Crystal & Space group & Case & Theory & HSE06 adsorption energy of CO [eV] \\
\hline
BeZn3Te4(102) & I-42m, tetragonal & slab: large & the study of adsorption in HSE06 (starting from r2SCAN+rVV10's structures) & -0.67 \\
NiPd2Si3 & P21/c & (100) surface & the study of adsorption in HSE06 (starting from r2SCAN's structures) & -0.43 \\
CdCoS2 & I-42d & (110) surface & the study of adsorption in HSE06 (starting from r2SCAN+rVV10's structures) & -0.69 \\
AgCuSiS3 & Cc & (010) surface, slab: large & the study of adsorption in HSE06 (starting from r2SCAN's structures) & -0.23 \\
FeCuS2(100) & I-42d, tetragonal & slab: large & the study of adsorption in HSE06 (starting from r2SCAN's structures) & -0.47 \\
HfCuCsS3(130) & Cmcm, orthorhombic & slab: large & the study of adsorption in HSE06 (starting from r2SCAN+rVV10's structures) & -0.52 \\
GaCuSiTe2Se2(001) & C2, monoclinic & slab: large & the study of adsorption in HSE06 (starting from r2SCAN+rVV10's structures) & -0.61 \\
HfInAgS4(011) & Imma, orthorhombic & slab: large & the study of adsorption in HSE06 (starting from r2SCAN+rVV10's structures) & -1.10 \\
HgZn3Te4 & Pmn21 & (120) surface & the study of adsorption in HSE06 (starting from r2SCAN+rVV10's structures) & -0.14 \\
AgBi2TaO4(TeO3)2 & P-1 & (110) surface, slab: large & the study of adsorption in HSE06 (starting from r2SCAN's structures) & -0.30 \\
AlZn2CuS4(101) & I-42m, tetragonal & slab: large & the study of adsorption in HSE06 (starting from r2SCAN's structures) & -0.64 \\
BaThAs2 & R-3m & (10-14) surface, slab: large & the study of adsorption in HSE06 (starting from r2SCAN's structures) & -0.46 \\
TcRe2I9(010) & P21/m, monoclinic & slab: large & the study of adsorption in HSE06 (starting from r2SCAN+rVV10's structures) & -0.42 \\
BeZn2Te3(010) & Cc, monoclinic & slab: large & the study of adsorption in HSE06 (starting from r2SCAN+rVV10's structures) & -0.66 \\
Zn3TeS2 & Cc & (010) surface & the study of adsorption in HSE06 (starting from r2SCAN's structures) & -0.20 \\
ZnCu2SiSe2S2(100) & P-4c2, tetragonal & slab: large & the study of adsorption in HSE06 (starting from r2SCAN's structures) & -0.72 \\